DFT results

Compound; Space group; Theory; Remark; Lowest q = 0 optical phonon frequency ν_opt (minus sign if imaginary) [1/cm]
Ti6CO2; P-31m; HSE; -; 167.2
C22H12N2O2S; P-1; rVV10; -; 30.42
SrAuGe2; Cmcm; PET-MAD-S 1.6 (machine-learned potential); -; 30.84
Ba2ZrBiO6; P2_1/c; SevenNet-l3i5 (machine-learned potential); doubtful; 50.22